Calculated properties

r2SCAN meta-GGA run on interstitial O at the asymmetric 40.5° grain boundary (5 -14 3)/(-5 -13 6) (Σ23) in bcc Mo, site ranked 54 of 86 from the most stable by a learned potential, 0.66 solute atoms per nm² finished: shortest O-Mo contact = 2.07 Å, Bader charge of the O solute = -1.25 e, Voronoi cell volume of the O solute = 10.9 Å³